* SrMgAl3 [I-4m2]: r2SCAN room-temperature resistivity 15 micro-ohm cm